| formula | system | functional | remark | result |
|---|---|---|---|---|
| CHNH* → CH* + NH* on Co(0001) | - | r2SCAN+rVV10//rev-vdW-DF2 | not checked against measurements | reaction energy (each species adsorbed separately) 0.02 eV |
| amorphous Si3N4 with 4.3 NH2 and 4.3 NH per nm² | reaction [C6H4S]H* + RuO4 → [C6H4S]ORuO2(OH)* at a full inhibitor layer of benzenethiol (bound by PhSH + NH2* → C6H5S* + NH3; 3.4 per nm²), less one molecule per cell,, 1.16 nm² cell | optB88-vdW//r2SCAN+rVV10 | not checked against measurements; its edge-sharing tetrahedra may be unusually reactive; one patch of a glass that a learned potential made; the slab has a lower form | reaction energy (from the separated reactants to the adsorbed products) -1.32 eV |
| the reaction Ta(NH3)F* → Ta(NH2)F* + H* on N-terminated ε-TaN(10-11) | - | optB88-vdW//rev-vdW-DF2 | this method puts whole depositions too far uphill | reaction energy (each species adsorbed separately) -1.56 eV |
| (0001)-oriented Ru with a (2×2) superstructure of hcp-bound O (one O per four surface Ru atoms) | reaction MoOCl4 → MoOCl3* + Cl*, 1.01 nm² surface unit cell | rev-vdW-DF2//r2SCAN+rVV10 | not checked against measurements | reaction energy (from the separated reactants to the adsorbed products, with the surface annealed) -3.66 eV |
| elementary step NH3* + O* ⟶ NH2* + OH* on Ni-terminated δ-phase Ni2Si(100) (axes b < a < c) | - | RPBE//rev-vdW-DF2 | not checked against measurements | reaction energy (each species adsorbed separately) 0.19 eV |
| the reaction CH2CCHCCH* + O* → CHCCHCCH* + OH* on Mo(110) | - | RPBE//rev-vdW-DF2 | not checked against measurements | reaction energy (each species adsorbed separately) 0.44 eV |
| c-[CCCH2CH2CCHCH2CH]* + O* → c-[CCCH2CHCCHCH2CH]* + OH* on Ir(111) | - | optB88-vdW//rev-vdW-DF2 | not checked against measurements | reaction energy (each species adsorbed separately) 0.38 eV |
| fluorine transfer from adsorbed SiH2F to the Si-terminated (10-11) surface of hexagonal MoSi2 to form adsorbed SiH2 | - | optB88-vdW//rev-vdW-DF2 | not checked against measurements; the surface itself rearranges; a pose with a barely broken bond is lower | reaction energy (each species adsorbed separately) -0.14 eV |
| decomposition of adsorbed Al(C2H5)2Cl to adsorbed Al(C2H5)Cl and adsorbed C2H5 on Al/Rh-terminated RhAl(110) | - | optB88-vdW//rev-vdW-DF2 | this method puts whole depositions too far uphill | reaction energy (each species adsorbed separately) -0.13 eV |
| borophosphosilicate glass with a 3:2:14 molar ratio of boron to phosphorus to silicon (model composition Si28B6P4O75) | reaction B-O + HF → B-F + H-O of one molecule with one B-O bond, mean of representative bonds, n = 3 | r2SCAN+rVV10 | this method missed its lab check on reaction energies; the glass is a bond-switching model; at some sites the attacked bond doesn't fully break | reaction energy (from the free gas and the empty glass, negative if favourable) -0.36 eV |
| Si0.5Ge0.5(100)-(2×1), with one F on each dimer atom | etch step F(g) → F (on its neighbour Si), with the surface's Si-Si parted (the first reaction of F• near the Ge-Si dimer bond of (*Ge)2(*SiF)GeF), 1.22 nm² cell | r2SCAN+rVV10 | not checked against measurements; a structure isn't fully relaxed; its electronic state is in doubt; one random arrangement of the alloy | reaction energy (from the separated reactants to the product) -3.73 eV |
| a-HfO2 (6.7 OH/nm²) | reaction O-H* + Ru(tmm)(CO)3 → O-Ru(CO)3(tmm·H)* (Ru(tmm)(CO)3 = tricarbonyl(trimethylenemethane)ruthenium) at a full inhibitor layer of acetic acid (bound by AcOH + OH* → C2H3O2* + H2O; 6.7 per nm²), less one molecule per cell,, 1.19 nm² surface unit cell | ωB97M-V//r2SCAN+rVV10 | not checked against measurements; a surface atom is drawn up, over an unknown barrier; one patch of a glass that a learned potential made | reaction energy (from the separated reactants to the adsorbed products) 0.44 eV |
| a-SiO2 with OH:Si = 1:6 (Si36O75H6 cell) | reaction Si-OH + HCl → Si-Cl + H2O of one molecule with one Si-OH bond, attack at Si in 4-fold O coordination, leaving O attached to 1 H and 1 Si with a bond angle of 118°, at one 1.62 Å bond selected for a low-energy TS | rev-vdW-DF2 on r2SCAN+rVV10 geometries | the same calculation in r2SCAN+rVV10 missed its lab check on reaction energies; the glass is a bond-switching model | reaction energy (from the free gas and the empty glass, with the by-product removed to the gas, negative if favourable) 0.10 eV |
| bond-breaking step that turns adsorbed CH3C(NH)NH2 into adsorbed CH3C(N)NH2 plus hydrogen adatom on Al/Co-terminated CoAl(110) | - | optB88-vdW//rev-vdW-DF2 | not checked against measurements | reaction energy (each species adsorbed separately) -0.89 eV |
| CHC(a) → CH(a) + C(a) on the platinum (111) surface | - | RPBE//rev-vdW-DF2 | not checked against measurements | reaction energy (each species adsorbed separately) -0.84 eV |
| reaction Al(CH3CH(CH2)CH3)3Cl* + TiCpCl2* → Al(CH3CH(CH2)CH3)2Cl* + Ti(CH3CH(CH2)CH3)CpCl2* on Al-terminated Al3Ti(110) | - | r2SCAN+rVV10//rev-vdW-DF2 | this method puts whole depositions too far uphill; may include the slab's own magnetism | reaction energy (each species adsorbed separately) 0.55 eV |
| α-cristobalite SiO2(101) with a surface Si-H density of 4.9 nm⁻² | reaction Si-H* + SiMe3(NMe2) → Si-SiMe3* + HNMe2 (SiMe3(NMe2) = (dimethylamino)trimethylsilane), 1.63 nm² surface unit cell | rev-vdW-DF2//r2SCAN+rVV10 | not checked against measurements | reaction energy (from the separated reactants to the adsorbed products) 0.28 eV; reaction energy (from the separated reactants to the separated products) 0.46 eV; desorption energy of the gaseous product 0.17 eV |
| the reaction AlH* → Al* + H* on Cu(111) | - | optB88-vdW//rev-vdW-DF2 | this method puts whole depositions too far uphill | reaction energy (each species adsorbed separately) 0.29 eV |
| H loss from cyclic CH(SiH3)CHCHCHCH* to cyclic CH(SiH2)CHCHCHCH* and adsorbed H on Si-terminated CoSi2(111) | - | RPBE//rev-vdW-DF2 | not checked against measurements | reaction energy (each species adsorbed separately) -0.67 eV |
| the reaction SiH2Br* → SiH2* + Br* on Si-terminated tetragonal WSi2(112) | - | optB88-vdW//rev-vdW-DF2 | not checked against measurements | reaction energy (each species adsorbed separately) -0.46 eV |
| bond-breaking step that turns adsorbed CH2NH2 into adsorbed CHNH2 plus hydrogen adatom on Co/Si-terminated CoSi(100) | - | rev-vdW-DF2 | not checked against measurements | reaction energy (each species adsorbed separately) 0.27 eV |
| H-passivated Si(110) with a single H bonded to every outermost Si atom | reaction Si-H* + PCl3 → Si-Cl* + PHCl2, 1.25 nm² surface unit cell | ωB97M-V//r2SCAN+rVV10 | not checked against measurements | reaction energy (from the separated reactants to the adsorbed products) -0.95 eV; reaction energy (from the separated reactants to the separated products) -0.65 eV; desorption energy of the gaseous product 0.30 eV |
| decomposition of surface-bound Ta(CH3O)5 to surface-bound Ta(CH3O)4 and CH3O on aluminum-terminated Al3Ta(110) | - | rev-vdW-DF2 | this method puts whole depositions too far uphill | reaction energy (each species adsorbed separately) -0.17 eV |
| SiOCN glass (H atomic fraction 11%, model stoichiometry Si40O40N18C10H14) | reaction Si-C + H2 → Si-H + H-C of one molecule with one Si-C bond, at one 1.83 Å bond picked as typical, with the attacked Si bonded to 1 O, 1 N and 2 C, and the leaving C to 4 Si at angles of 105°, 107° and 117° to the bond | r2SCAN on r2SCAN+rVV10 geometries | the same calculation in r2SCAN+rVV10 missed its lab check on reaction energies; the glass is a bond-switching model | reaction energy (from the free gas and the empty glass, negative if favourable) 0.77 eV |
| amorphous WO3 with 4.1 OH/nm² (model of the native oxide on W) | reaction Ru(dmpd)2 → C14H21Ru* + H* (by C-H scission; Ru(dmpd)2 = bis(2,4-dimethylpentadienyl)ruthenium), 1.46 nm² surface unit cell | optB88-vdW//r2SCAN+rVV10 | not checked against measurements; one patch of a glass that a learned potential made | reaction energy (from the separated reactants to the adsorbed products, with the surface annealed) 0.33 eV |
| ZnF2(110) | ligand transfer F* + HBr → Br* + HF, which hands Br to a top Zn atom (originally bonded to 5 F), 1.65 nm² cell | ωB97M-V//r2SCAN+rVV10 | not checked against measurements | reaction energy (from the separated reactants to the separated products) -0.27 eV; reaction energy (from the separated reactants to the adsorbed products, before desorption) -0.91 eV; desorption energy of the gaseous product 0.64 eV; reaction energy (from the separated reactants to the separated products, in the surface's lowest form found) -0.45 eV |
| GaN(0001) surface terminated by OH on three quarters of the top Ga and by H2O on the remaining quarter | reaction O-H* + SiMe3(NMe2) → O-SiMe3* + HNMe2 (SiMe3(NMe2) = (dimethylamino)trimethylsilane), 1.05 nm² surface unit cell | r2SCAN+rVV10 | not checked against measurements; the polar slab has an unscreened field; the slab has a lower form | reaction energy (from the separated reactants to the adsorbed products) -0.95 eV; reaction energy (from the separated reactants to the separated products) -0.62 eV; desorption energy of the gaseous product 0.34 eV |
| the reaction SiHN(CH3)2* → SiN(CH3)2* + H* on Si-terminated PtSi(011) (axes b < a < c) | - | RPBE//rev-vdW-DF2 | not checked against measurements | reaction energy (each species adsorbed separately) -0.16 eV |
| bond scission in SiH3SiH2* to give SiH3* and SiH2* on ZrSi2(021) with Si termination (axis convention c < a < b) | - | optB88-vdW//rev-vdW-DF2 | not checked against measurements | reaction energy (each species adsorbed separately) -0.66 eV |
| amorphous MoO3 with 4.1 OH/nm² (model of the native oxide on Mo) | reaction SiMe3(NMe2) → SiMe3* + NMe2* (SiMe3(NMe2) = (dimethylamino)trimethylsilane), 1.46 nm² surface unit cell | rev-vdW-DF2//r2SCAN+rVV10 | not checked against measurements; one patch of a glass that a learned potential made | reaction energy (from the separated reactants to the adsorbed products) -1.22 eV |
| bond-breaking step that turns adsorbed CH2CHCHCCCH2 into adsorbed CH2CCCHCHCH plus hydrogen adatom on Al/Ir-terminated IrAl(110) | - | r2SCAN+rVV10//rev-vdW-DF2 | not checked against measurements | reaction energy (each species adsorbed separately) -0.02 eV |
| reaction Ir(acac)(CO)2* → Ir(CH3C(O)CHC(CH2)O)(CO)2* + H* on Si-terminated IrSi(011) (axes b < a < c) | acac: acetylacetonate | r2SCAN+rVV10//rev-vdW-DF2 | this method puts whole depositions too far uphill; a bond is so stretched that an adsorbate may be little more than its pieces | reaction energy (each species adsorbed separately) -0.50 eV |